MoNbTa2S8 in No. 25
functional: rVV10
E_form: -1.1 eV per atom

BiMg2PO6 in No. 63
functional: PBEsol+D3(BJ)
remark: doubtful: it includes the strain energy of another functional's geometry
E_form: -2.4 eV per atom